At the r2SCAN+rVV10 level, IrBiSe [P213] shows a calculated widest DOS gap near the Fermi level EF of 0.822 eV and a calculated energy gap between occupied and unoccupied states of 0.822 eV. According to HSE06, Pt_{Ir} in Cs₃IrO₄ [I4/mmm, #139] (1 out of 4) has a calculated widest DOS gap near the Fermi level EF of 1.763 eV, a calculated energy gap between occupied and unoccupied states of 1.763 eV, a total spin magnetic moment of the cell of 9 μB and a largest local magnetic moment (spin contribution) of 1.023 μB. According to r2SCAN+rVV10, neutral V_{O} (1-fold site) in ferrous sulphate (FeSO₄) [Pnma, #62] (48-atom simulation cell) has a calculated widest DOS gap near the Fermi level EF of 0.767 eV and a calculated energy gap between occupied and unoccupied states of 0.767 eV. According to HSE06, N_{O} (next to 1 Cd, 2 Mg and 1 Sn) in Mg₃CdSn₂O₈ [Imm2, #44] (1 out of 16) has a calculated widest DOS gap near the Fermi level EF of 2.007 eV, a calculated energy gap between occupied and unoccupied states of 2.007 eV, a total spin magnetic moment of the cell of 1 μB and a largest local magnetic moment (spin contribution) of 0.733 μB. According to HSE06, Fe_{Ga} (site 2 of 3) in Ga₃AlBAs₅ [Cm, #8] (1 out of 15) has a calculated widest DOS gap near the Fermi level EF of 0.950 eV, a calculated energy gap between occupied and unoccupied states of 0.950 eV, a total spin magnetic moment of the cell of 5 μB and a largest local magnetic moment (spin contribution) of 3.696 μB. At the HSE06 level, neutral V_{Te} (site 5 of 7) in W₂Mo₂STe₇ [P3m1, #156] (36-atom simulation cell) shows a calculated widest DOS gap near the Fermi level EF of 0.328 eV, a calculated energy gap between occupied and unoccupied states of 0.328 eV, a total spin magnetic moment of the cell of 2 μB and a largest local magnetic moment (spin contribution) of 0.703 μB. According to PBEsol, Ni_{Ag} (site 2 of 2) in Ba₂Ag₂Se₃ [P1̄, #2] (1 out of 8) (remark: doubtful) has a calculated widest DOS gap near the Fermi level EF of 0.342 eV. At the PBEsol level, neutral P_{Cd} in barium cadmium pyrophosphate (BaCdP₂O₇) [P1̄, #2] (44-atom simulation cell) (remark: doubtful) shows a calculated widest DOS gap near the Fermi level EF of 2.221 eV.